Simulation summary

At the DFT-PBEsol level, In1 Mg2 O6 Sb1 in R3, #146 (-2% strain applied along the [0001] axis) shows a cell volume per atom of 11 Å^3/atom. According to MACE-MPA-0 (machine-learned potential), D03 Mn3Ga in Fm-3m (remark: not the ground state) has a cell volume per atom of 12 Å^3/atom. At the DFT-HSE06 level, ScNi4Zn in F-43m (+0.75% biaxial strain in the (001) plane) shows a cell volume per atom of 13 Å^3/atom. At the DFT-PBEsol level, γ-Nb4N3 (-0.75% strain applied along the [110] axis) shows a cell volume per atom of 12 Å^3/atom.